[DFT-r2SCAN] LiFeMnO4 (Imma): net spin moment = 0.29 Bohr magnetons per atom
[DFT-r2SCAN] Sb2Ti2V2O11 (C2/m): net spin moment = 0.12 Bohr magnetons per atom